DFT results

compound  symmetry  case  method  remark  result
CaY2As2  P4/mbm  (100) surface, 7.8 Å film  HSE  doubtful: this k-mesh is coarse for a metal  electron affinity (EA) 3.2 eV
C$_{3}$N$_{2}$Ti$_{6}$(110) surface  C2/m  13.0-Å-thick slab  r²SCAN  -  surface energy 2.9 J m-2
C$_{2}$N$_{5}$Zr$_{7}$  P-1  neutral point defect N$_{\mathrm{C}}$, supercell size: 28 atoms, reference: pure elements  LDA  doubtful: it includes the strain energy of another functional's geometry  formation enthalpy -2.6 eV
AlCa$_{2}$Cu$_{3}$Ge$_{4}$  P-4m2  neutral point defect Cu$_{\mathrm{Ge}}$ (site 1 of 3), supercell size: 30 atoms, reference: pure elements  optPBE-vdW  doubtful: it includes the strain energy of another functional's geometry  formation enthalpy 0.1 eV